Simulation summary

[hybrid DFT (HSE06)] P42/nmc tetragonal Hf0.75Zr0.25O2, Ca on 6.25% of cation sites, compensating O vacancies on 3.12% of O sites, cell and ions relaxed to zero stress, single Hf23Zr7Ca2O62 SQS cell (remark: the same calculation in r2SCAN+rVV10 missed its lab check; the tetragonal cell is distorted, and is tetragonal only on average; linear only in small fields): ⟨ε^S⟩, static relative permittivity = 33.5, lowest principal static dielectric constant at constant strain = 24.9, intermediate principal value of the clamped static dielectric tensor = 31.9, ε_max^S (static, largest principal value) = 43.7
[DFT (LDA)] Y-Mo co-doped m-ZrO2 (P21/c), 6.25 cat% Y and 3.12 cat% Mo, cell and ions relaxed to zero stress, single Zr29Y2MoO64 SQS cell: ⟨ε^S⟩, static relative permittivity = 20.2, lowest principal static dielectric constant at constant strain = 16.2, intermediate principal value of the clamped static dielectric tensor = 21.1, ε_max^S (static, largest principal value) = 23.2
[DFT-PBEsol] tetragonal (P42/nmc) Hf0.5Zr0.5O2 with Tm on 6.25% of the cation sites and compensating vacancies on 1.56% of the O sites, stress-free, one quasi-random Hf15Zr15Tm2O63 cell (remark: the same calculation in r2SCAN+rVV10 missed its lab check): ⟨ε^S⟩, static relative permittivity = 49.2, lowest principal static dielectric constant at constant strain = 21.8, intermediate principal value of the clamped static dielectric tensor = 57.3, ε_max^S (static, largest principal value) = 68.4
[r2SCAN+rVV10 with PBEsol's Born charges and ε∞] perovskite BaTiO3 with 1 Bi and 1 Li both substituting for Ba per 8 formula units, lowest-energy configuration found, zero stress, SG P4mm, pseudocubic a ≤ b ≤ c, single-domain, 0 K, strain held fixed (remark: this method missed its lab check; the cell is polar, so this may be a frozen ferroelectric's response): orientationally averaged static dielectric constant = 109, static dielectric tensor component ε_aa = 155, static dielectric tensor component ε_bb = 155, static permittivity parallel to the c axis = 17.4
[r2SCAN+rVV10] Sr-W co-doped m-Hf0.5Zr0.5O2 (P21/c), 6.25 cat% Sr and 6.25 cat% W, cell and ions relaxed to zero stress, single Hf14Zr14Sr2W2O64 SQS cell: ⟨ε^S⟩, static relative permittivity = 20.4, lowest principal static dielectric constant at constant strain = 16.5, intermediate principal value of the clamped static dielectric tensor = 21.7, ε_max^S (static, largest principal value) = 23.1
[DFT-PBEsol] perovskite SrZrO3 with 2 substitutional Nd_Sr and 1 V_Sr in 8 formula units, lowest-energy config. found, stress = 0, SG Pm, pseudocubic a ≤ b ≤ c, single domain, 0 K, const. strain (remark: the same calculation in r2SCAN+rVV10 missed its lab check; the cell is polar, so this may be a frozen ferroelectric's response): orientationally averaged static dielectric constant = 30.9, static dielectric tensor component ε_aa = 33.5, static dielectric tensor component ε_bb = 30.7, static permittivity parallel to the c axis = 28.5
[DFT (LDA)] P42/nmc tetragonal Hf0.5Zr0.5O2, Tb on 18.8% of cation sites, compensating O vacancies on 4.69% of O sites, cell and ions relaxed to zero stress, single Hf13Zr13Tb6O61 SQS cell (remark: the same calculation in r2SCAN+rVV10 missed its lab check; the tetragonal cell is distorted, and is tetragonal only on average; nearer to cubic than to tetragonal): ⟨ε^S⟩, static relative permittivity = 28.6, lowest principal static dielectric constant at constant strain = 26.1, intermediate principal value of the clamped static dielectric tensor = 27.7, ε_max^S (static, largest principal value) = 32.0
[DFT-PBEsol] La-Mo co-doped m-Hf0.5Zr0.5O2 (P21/c), 12.5 cat% La and 6.25 cat% Mo, cell and ions relaxed to zero stress, single Hf13Zr13La4Mo2O64 SQS cell (remark: the monoclinic phase is strongly distorted): ⟨ε^S⟩, static relative permittivity = 28.4, lowest principal static dielectric constant at constant strain = 20.2, intermediate principal value of the clamped static dielectric tensor = 30.7, ε_max^S (static, largest principal value) = 34.2
[DFT (LDA)] tetragonal Hf0.5Zr0.5O2 (P42/nmc) whose cation sites are 12.5% La and 6.25% Ti and whose O sites are 3.12% vacant for charge compensation, cell and ions relaxed to zero stress, single Hf13Zr13La4Ti2O62 SQS cell (remark: the same calculation in r2SCAN+rVV10 missed its lab check; the tetragonal cell is distorted, and is tetragonal only on average): ⟨ε^S⟩, static relative permittivity = 29.1, lowest principal static dielectric constant at constant strain = 25.1, intermediate principal value of the clamped static dielectric tensor = 27.9, ε_max^S (static, largest principal value) = 34.3
[DFT (r2SCAN)] polar orthorhombic (Pca21) Hf0.5Zr0.5O2 with La on 6.25% of the cation sites and H on 3.12% of the anion sites, stress-free, one quasi-random Hf15Zr15La2O62H2 cell: ⟨ε^S⟩, static relative permittivity = 23.9, ε_a at fixed strain (static, long axis) = 20.8, ε_b at fixed strain (static) = 25.5, static relative permittivity ε_r along the polar c-axis at constant strain = 25.6
[DFT-PBEsol] tetragonal HfO2 (P42/nmc) whose cation sites are 12.5% La and 6.25% Si and whose O sites are 3.12% vacant for charge compensation, cell and ions relaxed to zero stress, single Hf26La4Si2O62 SQS cell (remark: the same calculation in r2SCAN+rVV10 missed its lab check; the tetragonal cell is distorted, and is tetragonal only on average): ⟨ε^S⟩, static relative permittivity = 26.3, lowest principal static dielectric constant at constant strain = 24.2, intermediate principal value of the clamped static dielectric tensor = 26.4, ε_max^S (static, largest principal value) = 28.4
[r2SCAN+rVV10] Pca2₁ ZrO2 with 6.25% Ca on cation sites, compensated by vacancies on 3.12% of O sites, (001) epitaxial film, 0% biaxial strain, alloy modeled by one Zr30Ca2O62 SQS (remark: not checked against measurements; the polar phase is strongly distorted): ⟨ε^S⟩, static relative permittivity = 30.3, low-frequency dielectric constant along the growth direction at constant strain = 38.8, average high-frequency dielectric constant ε_∞ = 4.92, ε_a at fixed strain (static, long axis) = 23.0, ε_b at fixed strain (static) = 29.1, static relative permittivity ε_r along the polar c-axis at constant strain = 38.8
[DFT (LDA)] perovskite-phase SrTiO3 with Pb occupying 6 of the Sr sites in 8 formula units, 1 SQS cell, unstressed, sp. gr. P4mm, a_pc ≤ b_pc ≤ c_pc, monodomain, 0 K, const. strain (remark: the same calculation in r2SCAN+rVV10 missed its lab check; the cell is polar, so this may be a frozen ferroelectric's response; omits the quantum motion that keeps real SrTiO3 non-polar): orientationally averaged static dielectric constant = 195, static dielectric tensor component ε_aa = 272, static dielectric tensor component ε_bb = 272, static permittivity parallel to the c axis = 40.2
[DFT-PBEsol] polar orthorhombic (Pca21) Hf0.75Zr0.25O2 with Ga on 12.5% of the cation sites and compensating vacancies on 3.12% of the O sites, stress-free, one quasi-random Hf21Zr7Ga4O62 cell: ⟨ε^S⟩, static relative permittivity = 24.3, ε_a at fixed strain (static, long axis) = 20.3, ε_b at fixed strain (static) = 25.3, static relative permittivity ε_r along the polar c-axis at constant strain = 27.4
[r2SCAN+rVV10 with PBEsol's Born charges and ε∞] perovskite-phase SrTiO3 with Pb occupying 1 of the Sr sites in 8 formula units, stress-free, space group R3, pseudocubic axes a ≤ b ≤ c, single domain at 0 K and fixed strain (remark: this method missed its lab check; a very soft mode makes the permittivity uncertain along one axis; the cell is polar, so this may be a frozen ferroelectric's response; omits the quantum motion that keeps real SrTiO3 non-polar): orientationally averaged static dielectric constant = 245, static dielectric tensor component ε_aa = 245, static dielectric tensor component ε_bb = 245, static permittivity parallel to the c axis = 245
[hybrid DFT (HSE06)] tetragonal (P42/nmc) ZrO2 with Mg on 3.12% of the cation sites, compensating vacancies on 1.56% of the O sites and uncompensated vacancies on 1.56% of the O sites, stress-free, one quasi-random Zr31MgO62 cell (remark: the same calculation in r2SCAN+rVV10 missed its lab check): ⟨ε^S⟩, static relative permittivity = 47.6, lowest principal static dielectric constant at constant strain = 19.6, intermediate principal value of the clamped static dielectric tensor = 61.4, ε_max^S (static, largest principal value) = 61.8
[r2SCAN+rVV10 with PBEsol's Born charges and ε∞] rock-salt SrO with 2 Be for Sr in 16 formula units, one quasi-random cell, stress-free, space group P-1, pseudocubic axes a ≤ b ≤ c, single domain at 0 K and fixed strain (remark: this method missed its lab check): orientationally averaged static dielectric constant = 14.1, static dielectric tensor component ε_aa = 13.8, static dielectric tensor component ε_bb = 13.7, static permittivity parallel to the c axis = 14.6
[r2SCAN+rVV10] tetragonal (P42/nmc) Hf0.25Zr0.75O2 with Sc on 12.5% of the cation sites and compensating vacancies on 3.12% of the O sites, stress-free, one quasi-random Zr21Hf7Sc4O62 cell (remark: this method missed its lab check): ⟨ε^S⟩, static relative permittivity = 38.9, lowest principal static dielectric constant at constant strain = 21.4, intermediate principal value of the clamped static dielectric tensor = 43.4, ε_max^S (static, largest principal value) = 51.8
[DFT (LDA)] perovskite-phase SrZrO3 with Ce occupying 1 of the Zr sites in 8 formula units, fully relaxed, space group P-1, pseudocubic a ≤ b ≤ c, single-domain response at constant strain, 0 K (remark: the same calculation in r2SCAN+rVV10 missed its lab check): orientationally averaged static dielectric constant = 34.1, static dielectric tensor component ε_aa = 37.5, static dielectric tensor component ε_bb = 31.5, static permittivity parallel to the c axis = 33.3
[r2SCAN+rVV10] Sr/W co-doped tetragonal HfO2 (P42/nmc) with 6.25% Sr and 6.25% W on the cation sites, cell and ions relaxed to zero stress, single Hf28Sr2W2O64 SQS cell (remark: this method missed its lab check; the tetragonal cell is distorted, and is tetragonal only on average): ⟨ε^S⟩, static relative permittivity = 27.7, lowest principal static dielectric constant at constant strain = 24.1, intermediate principal value of the clamped static dielectric tensor = 27.6, ε_max^S (static, largest principal value) = 31.4
[r2SCAN+rVV10 with PBEsol's Born charges and ε∞] anatase TiO2:In,V (1 In and 1 V at Ti sites, 16-formula-unit cell), minimum-energy configuration among those examined, no residual stress, sp. gr. P1, anatase parent-cell axes (a ≤ b), monodomain at constant strain and 0 K (remark: this method missed its lab check; the cell is polar, so this may be a frozen ferroelectric's response): orientationally averaged static dielectric constant = 56.4, static dielectric tensor component ε_aa = 92.8, static dielectric tensor component ε_bb = 47.7, static permittivity parallel to the c axis = 28.8
[hybrid DFT (HSE06)] O-deficient, Li-doped monoclinic HfO2 (P21/c), 6.25% of cation sites holding Li and 4.69% of O sites empty for charge neutrality, cell and ions relaxed to zero stress, single Hf30Li2O61 SQS cell: ⟨ε^S⟩, static relative permittivity = 16.2, lowest principal static dielectric constant at constant strain = 14.2, intermediate principal value of the clamped static dielectric tensor = 16.8, ε_max^S (static, largest principal value) = 17.4
[hybrid DFT (HSE06)] Ca/Ta co-doped tetragonal Hf0.5Zr0.5O2 (P42/nmc) with 6.25% Ca and 12.5% Ta on the cation sites, cell and ions relaxed to zero stress, single Hf13Zr13Ta4Ca2O64 SQS cell (remark: the same calculation in r2SCAN+rVV10 missed its lab check; the tetragonal cell is distorted, and is tetragonal only on average; linear only in small fields): ⟨ε^S⟩, static relative permittivity = 33.7, lowest principal static dielectric constant at constant strain = 18.3, intermediate principal value of the clamped static dielectric tensor = 34.5, ε_max^S (static, largest principal value) = 48.3
[hybrid DFT (HSE06)] HfO2:La (monoclinic P21/c, 6.25 cat.% La, compensating V_O at 1.56% of O sites, dopants sequentially filling adjacent cation planes ⊥ polar-phase c axis), supercell of Hf30La2O63, σ_ij = 0 for all components: ⟨ε^S⟩, static relative permittivity = 17.8, lowest principal static dielectric constant at constant strain = 15.2, intermediate principal value of the clamped static dielectric tensor = 18.1, ε_max^S (static, largest principal value) = 20.1
[r2SCAN+rVV10 with PBEsol's Born charges and ε∞] SrHfO3 (perovskite, 8 f.u.) with Zn-for-Hf substitution (×1) and O vacancy (×1), minimum-energy configuration among those sampled, fully optimized, P1 symmetry, a ≤ b ≤ c in pseudocubic notation, monodomain, clamped-cell response at 0 K (remark: this method missed its lab check): orientationally averaged static dielectric constant = 25.0, static dielectric tensor component ε_aa = 26.3, static dielectric tensor component ε_bb = 24.7, static permittivity parallel to the c axis = 24.0
[r2SCAN+rVV10 with PBEsol's Born charges and ε∞] Ruddlesden-Popper Ba4Ti3O10, (001) film at -2% biaxial strain, space group Fmm2, the ideal Ruddlesden-Popper cell's axes a ≤ b, single domain at 0 K and fixed strain (remark: this method missed its lab check; functionals disagree on whether it's polar; the soft mode is very sensitive to the pseudopotentials; the cell is polar, so this may be a frozen ferroelectric's response): orientationally averaged static dielectric constant = 232, static dielectric constant perpendicular to the film = 60.3, static dielectric tensor component ε_aa = 318, static dielectric tensor component ε_bb = 318, static permittivity parallel to the c axis = 60.3
[r2SCAN+rVV10] O-deficient, Lu-doped monoclinic HfO2 (P21/c), 6.25% of cation sites holding Lu and 1.56% of O sites empty for charge neutrality, in-plane lattice fixed to the polar phase's (001) plane at -2% biaxial strain, most stable orientation of this phase, one Hf30Lu2O63 special quasirandom structure (remark: not checked against measurements): ⟨ε^S⟩, static relative permittivity = 16.2, out-of-plane static dielectric constant (constant strain, long axis parallel to the film normal, twofold axis perpendicular to it) = 14.3, average high-frequency dielectric constant ε_∞ = 4.56, lowest principal static dielectric constant at constant strain = 13.9, intermediate principal value of the clamped static dielectric tensor = 17.0, ε_max^S (static, largest principal value) = 17.8
[DFT (LDA)] O-deficient, Ho-doped monoclinic ZrO2 (P21/c), 18.8% of cation sites holding Ho and 4.69% of O sites empty for charge neutrality, cell and ions relaxed to zero stress, single Zr26Ho6O61 SQS cell: ⟨ε^S⟩, static relative permittivity = 18.4, lowest principal static dielectric constant at constant strain = 16.4, intermediate principal value of the clamped static dielectric tensor = 18.8, ε_max^S (static, largest principal value) = 20.1
[DFT (r2SCAN)] O-deficient, Na-doped monoclinic ZrO2 (P21/c), 6.25% of cation sites holding Na and 4.69% of O sites empty for charge neutrality, cell and ions relaxed to zero stress, single Zr30Na2O61 SQS cell: ⟨ε^S⟩, static relative permittivity = 19.3, lowest principal static dielectric constant at constant strain = 16.6, intermediate principal value of the clamped static dielectric tensor = 20.2, ε_max^S (static, largest principal value) = 21.0
[DFT (r2SCAN)] tetragonal HfO2 (P42/nmc) whose cation sites are 6.25% Y and 3.12% Ce and whose O sites are 1.56% vacant for charge compensation, cell and ions relaxed to zero stress, single Hf29Y2CeO63 SQS cell (remark: the same calculation in r2SCAN+rVV10 missed its lab check; the tetragonal cell is distorted, and is tetragonal only on average; linear only in small fields): ⟨ε^S⟩, static relative permittivity = 33.4, lowest principal static dielectric constant at constant strain = 20.4, intermediate principal value of the clamped static dielectric tensor = 37.5, ε_max^S (static, largest principal value) = 42.2
[r2SCAN+rVV10] P42/nmc tetragonal HfO2, Y on 12.5% of cation sites, compensating O vacancies on 3.12% of O sites, in-plane lattice fixed to the polar phase's (111) plane at -2% biaxial strain, most stable orientation of this phase, one Hf28Y4O62 special quasirandom structure (remark: this method missed its lab check; the tetragonal cell is distorted, and is tetragonal only on average): ⟨ε^S⟩, static relative permittivity = 40.3, strain-clamped static relative permittivity normal to the film, c axis at about 55° to the normal = 63.0, lowest principal static dielectric constant at constant strain = 24.3, intermediate principal value of the clamped static dielectric tensor = 28.7, ε_max^S (static, largest principal value) = 68.0
[hybrid DFT (HSE06)] monoclinic (P21/c) ZrO2 with Mg on 6.25% of the cation sites and Nb on 12.5% of the cation sites, stress-free, one quasi-random Zr26Nb4Mg2O64 cell: ⟨ε^S⟩, static relative permittivity = 20.7, lowest principal static dielectric constant at constant strain = 17.2, intermediate principal value of the clamped static dielectric tensor = 21.4, ε_max^S (static, largest principal value) = 23.5